When intermetallic RuRh3Al8 [Immm] is calculated with DFT-PBEsol (remark: doubtful: it relaxed to a cell whose proportions differ from the given one's by over 8%), the formation energy is -0.7 eV atom⁻¹.
We ran hybrid DFT (HSE06) on intermetallic FeRuZn6 [Cmcm] (remark: not the ground state; doubtful: it includes the strain energy of another functional's geometry) and found that its formation energy is -0.1 eV atom⁻¹.
We ran MS-B86bl on the lanthanum palladium germanide LaPd4Ge2 [P42/mnm] (remark: doubtful: it includes the strain energy of another functional's geometry) and found that its formation energy is -0.8 eV atom⁻¹.
We ran r2SCAN+rVV10 on ordered In3Se0.25S0.75 [R-3m] (remark: doubtful: it includes the strain energy of another functional's geometry) and found that its formation energy is -0.3 eV atom⁻¹.
We ran DFT-PBEsol on intermetallic Ba6Pt2Au [P-31m] and found that its formation energy is -0.6 eV atom⁻¹.
When Ca4Mg2As2BiSb [Cm] is calculated with DFT (LDA) (remark: doubtful: it includes the strain energy of another functional's geometry), the formation energy is -1.0 eV atom⁻¹.
When V3Co7 [C2/m] is calculated with MACE-MPA-0 (machine-learned potential), the formation energy is -0.1 eV atom⁻¹.
We ran PET-MAD-S 1.6 (machine-learned potential) on ordered Sr0.5Ca1.5ScAg4Ge3 [Fmm2] and found that its formation energy is -0.4 eV atom⁻¹.
When intermetallic Ga2Sn2Bi [I4/mmm] is calculated with DFT (LDA) (remark: doubtful: it includes the strain energy of another functional's geometry), the formation energy is 0.1 eV atom⁻¹.
We ran DFT-PBEsol on Y2Sc2Ge2N [I4/mmm] and found that its formation energy is -1.3 eV atom⁻¹.
When Cd8S3O2SeTe2 [Pmm2] is calculated with SevenNet-0 (machine-learned potential), the formation energy is -0.6 eV atom⁻¹.
We ran DFT-PBEsol on intermetallic WPd4Au [Pmmm] and found that its formation energy is -0.1 eV atom⁻¹.
When BaBiLiSSe2 [Cmcm] is calculated with DFT (r2SCAN), the formation energy is -1.4 eV atom⁻¹.
We ran DFT (LDA) on CsH2I [Pmmn] and found that its formation energy is -0.9 eV atom⁻¹.
We ran DFT-PBEsol on TiVO4 [Pmma] and found that its formation energy is -2.7 eV atom⁻¹.
We ran PET-OMAD-S (machine-learned potential) on intermetallic Ca2RuGa3 [P63/mmc] and found that its formation energy is -0.5 eV atom⁻¹.